First-principles data

| Compound | Symmetry | System | Functional | Remark | Number of unpaired electrons in the +2 charge state | Number of unpaired electrons in the +1 charge state | Number of unpaired electrons in the 0 charge state |
|---|---|---|---|---|---|---|---|
| BaCaO2 | Pnma, #62 | Ce_{Ca} defect | r²SCAN with HSE06 band edges | further charges may be stable | 0.00 | 1 | 2 |